Simulation summary

crystal  symmetry  case  theory  result
Ba1 Pb1 S6 Ti2  P4/mmm  superlattice with a 1 + 1 repeat  WC  mean density of states in a window of roughly ±0.4 eV centred on EF 0.290 states/eV per atom
Co2 Fe1 Mn1 Si2  P21/c  superlattice with a 2 + 2 repeat  DFT (PBEsol)  mean density of states in a window of roughly ±0.4 eV centred on EF 0.760 states/eV per atom; spin polarization near the Fermi level -30.16 %; maximum atom-resolved spin moment 2.783 μB